Calculated properties

| formula | symmetry | theory | result |
|---|---|---|---|
| C₄H₁₄GaN | Pnma, no. 62 | r2SCAN+rVV10 shifted to the HSE06 gap | refractive index n along [100] at λ = 589 nm 1.60; real part of the refractive index for E ∥ b at 589 nm 1.61; index of refraction along c at a wavelength of 589 nm 1.59 |
| CS₂ | Cmce, no. 64 | r2SCAN+rVV10 shifted to the HSE06 gap | refractive index n along [100] at λ = 589 nm 1.69; real part of the refractive index for E ∥ b at 589 nm 2.40; index of refraction along c at a wavelength of 589 nm 2.55 |
| C₁₃H₁₀ClN₃O₃ | P1̄, no. 2 | r2SCAN+rVV10 shifted to the HSE06 gap | refractive index for 589 nm light polarised at an angle of 46° to the b-axis 1.64; refractive index at 589 nm at 20° to the c axis 2.00; refractive index at 589 nm in a direction 20° from the a axis 2.03 |
| NbTcS₄ | Pm, no. 6 | r2SCAN+rVV10 shifted to the HSE06 gap | index of refraction at 589 nm for light polarized perpendicular to the ab-plane 3.23; refractive index n along [100] at λ = 589 nm 5.17; real part of the refractive index for E ∥ b at 589 nm 5.97 |